Crystal; Theory; Remark; Exchange-mediated step-descent rate per path, 25 °C [s⁻¹]; Exchange-mediated step-descent rate per path, 100 °C [s⁻¹]; Exchange-mediated step-descent rate per path, 250 °C [s⁻¹]; Exchange-mediated step-descent rate per path, 400 °C [s⁻¹]
isolated Ru(ads) at step B (triangular microfacet) of Pd(111); transition-state theory on PBEsol; "the same calculation in r2SCAN+rVV10 missed its lab check on barriers; the adatom is metastable, as it's lower once it enters or rearranges the surface; the prefactor is assumed, and may be tenfold off; only a scale, as the barrier is under 3 kT"; 2.4e+12; 2.4e+12; 2.4e+12; 2.4e+12
isolated Mg adatom at the A step of stepped Ti(0001) (square microfacet); transition-state theory on PBEsol; "the same calculation in r2SCAN+rVV10 missed its lab check on barriers; the prefactor is assumed, and may be tenfold off"; 0.00017; 0.32; 1700; 200000